Calculated properties

compound; symmetry; case; method; defect formation enthalpy ΔHf [eV]
AuBa2Zn3; Cm, no. 8; neutral Zn monovacancy (VZn), Zn-rich; r²SCAN; 0.3